## clean (110) surface of tungsten in comparison with amorphous SiO₂ bearing 4.1 OH per square nanometer, initial uptake of tetrakis(ethylmethylamido)hafnium after the inhibitor 3-hexyne (100 Pa; a layer with a one-molecule gap in each cell wherever it stays), partial pressure of the precursor: 10 Pa
transition-state theory on r2SCAN+rVV10 (no better than guessing on published processes) results
remark: this method missed its lab check on sticking probabilities; first steps on ideal surfaces, not a film's selectivity; one patch of a glass that a learned potential made; the slab has a lower form; this approach missed its lab check on selectivity; uptake on SiO2 may be too high; uptake on W(110) is rough
orders of magnitude by which uptake on W(110) is faster than on SiO₂ at 150 °C: -6.4
orders of magnitude by which uptake on W(110) is faster than on SiO₂ at 250 °C: -7.3
orders of magnitude by which uptake on W(110) is faster than on SiO₂ at 350 °C: -7.9